First-principles data

4H-silicon carbide, Ca_Si, 4H polytype, charge +1, spin 3/2, on the quasi-cubic site of Si, about Cs symmetry, nucleus: Ca with 5 C at 2.24 to 2.98 Å, part of the defect, 2.25 Å from the atom with the most spin / DD-PBE0 on HSE06 geometries (remark: a state with opposed spins is lower; the ground state is unsure) / quadrupole coupling eQVzz/h of ⁴³Ca: -0.67 MHz / net spin on the atom (in its Voronoi cell): 0.219 electrons
monoclinic HfO2 in P21/c, Ca on Hf's site next to Ta on Hf's site, charge -2, spin 1/2, about C1 symmetry, nucleus: Ca with 7 O at 2.21 to 2.42 Å, part of the defect, 3.28 Å from the atom with the most spin / PBEsol on HSE06 geometries / quadrupole coupling eQVzz/h of ⁴³Ca: -1.49 MHz / net spin on the atom (in its Voronoi cell): 0.001 electrons
cassiterite (tin dioxide), Ca_Sn, charge +1, spin 3/2, about Cs symmetry, nucleus: Ca with 6 O at 2.16 to 2.36 Å, part of the defect, 2.29 Å from the atom with the most spin / PBEsol on HSE06 geometries (remark: the ground state is unsure; not a gapped ground state in this method) / quadrupole coupling eQVzz/h of ⁴³Ca: -3.65 MHz / net spin on the atom (in its Voronoi cell): -0.011 electrons